Computed values

MACE-MPA-0 (machine-learned potential) run on Sc3Al2N5 (space group C2/m) finished: bulk modulus = 216 GPa
r²SCAN run on Hg2InGa3Se8 (space group C2) finished: density = 5.929 g/cm³, mean nearest-neighbour distance = 2.472 Å, cell length a = 8.315 Å, b-axis lattice constant = 10.98 Å, c-axis lattice parameter = 8.328 Å, lattice parameter β (conventional cell) = 90.02 degrees